DFT results

With SCAN+rVV10, we obtain for a neutral In vacancy (next to 2 As and 2 Sb) in In2Ga3AsSb4 (Imm2) (30-atom cell) a calculated gap between filled and empty levels of 0.000 eV.